Calculated properties

Q: What does GGA-PBEsol give for In8AlGaP6Sb4 (space group C2) (remark: doubtful: it relaxed to a cell whose proportions differ from the given one's by over 8%)?
A: The E_mix (ref. In₄GaP₃Sb₂ and In₄AlP₃Sb₂, both Imm2) is 0.368 meV atom⁻¹.